{"formula": "Si(100)-(2×1):H,OH with one of each on every dimer and all OH along the same edge of the row", "case": "S atom (bonded to 2 Si of the surface) of adsorbed atomic S, coverage 0.85 × 10¹⁴ cm⁻²", "xc": "HSE06 ΔSCF on r2SCAN+rVV10 geometries", "remark": "its lab check passed, but had no case like this; a bond of the surface opens", "S 2p3/2 XPS binding energy referred to the vacuum level of the surface before adsorption and calibrated to a single measured peak [eV]": 166.26}
{"formula": "α-quartz silica", "case": "carbon in an interstitial position (C_i), charge +1, spin 1/2, about C1 symmetry, nucleus: O with 2 Si at 1.58 to 1.64 Å, 3.87 Å from the atom with the most spin", "xc": "r2SCAN on HSE06 geometries", "remark": "a lower, rearranged state exists", "oxygen-17 quadrupole coupling constant (QCC) [MHz]": -4.84, "spin density integrated over the atom's Voronoi cell [electrons]": 0.028}
{"formula": "the 180° domain wall on (31-40) in wurtzite ZnO", "case": "an IDB* with a kink every 3½ cells, whose step moves those kinks", "xc": "HSE06 on r2SCAN+rVV10 geometries", "remark": "not checked against measurements", "domain wall energy per unit area [mJ/m²]": 159.8, "domain-wall motion barrier per unit wall area [mJ/m²]": 63.9}
{"formula": "bare amorphous Al2O3", "case": "Ti atom (in Cl3Ti; bonded to 3 Cl, and to 2 O of the surface) of reacted TiCl4 (split into Cl3Ti (on Al and O) and Cl (on Al)), coverage 0.90 per nm²", "xc": "HSE06 ΔSCF on r2SCAN+rVV10 geometries", "remark": "not checked against measurements; one small patch, and a learned potential made the glass; other products may be lower; less sure, as electrons probably drifted into a level that the hole pulls down; less sure for a transition metal in a compound", "ΔBE(Ti 2p3/2) vs. gas-phase TiCl4 (reference Ti bonded to 4 Cl) [eV]": -0.63}
{"formula": "monoclinic (P21/c) Hf0.5Zr0.5O2 with Se on 3.12% of the anion sites", "case": "stress-free, one quasi-random Hf16Zr16O62Se2 cell", "xc": "r2SCAN+rVV10", "ECN(Se)": 4.1, "d_mean(Se), bond length [Å]": 2.639}
{"formula": "tetragonal (P42/nmc) HfO2 with Sr on 9.38% of the cation sites and compensating vacancies on 4.69% of the O sites", "case": "stress-free, one quasi-random Hf29Sr3O61 cell", "xc": "HSE06", "remark": "not checked against measurements; the tetragonal cell is distorted, and is tetragonal only on average", "calculated E_gap (counting any defect levels) [eV]": 5.84}
{"formula": "Cl at the Σ17 (410)[001] symmetric tilt grain boundary in fcc Cu", "case": "one solute atom per 0.79 nm²", "xc": "r2SCAN", "remark": "only its sign was checked against measurements", "change in Griffith work of interfacial separation per solute atom (Rice-Wang, negative if embrittling), solute kept at the site where cleavage finds it [eV]": -2.83, "change in ideal work of separation per area, solute remaining where cleavage leaves it [J m-2]": -0.57}
{"formula": "InGaZnO4 (amorphous, low density, 5.24 g/cm³)", "case": "O atom (neighbours Ga at 1.82 Å (which has 4 O), Zn at 2.01 Å (4 O), Zn at 2.01 Å (4 O), Zn at 2.09 Å (4 O)), quenched, defect-free, sample ID 4, 1 eV broadening applied, energy calibrant: measured ZnO peak", "xc": "LAK with a full core hole on r2SCAN geometries", "remark": "such values missed their lab check; a learned potential made the glass", "oxygen K-edge XAS onset (0.25 Mb cross-section threshold) [eV]": 532.36, "absorption-weighted mean photon energy ⟨E⟩ at the O K edge from 528 to 548 eV [eV]": 538.46, "photon energy at the only peak of the oxygen K-edge X-ray absorption spectrum [eV]": 535.6}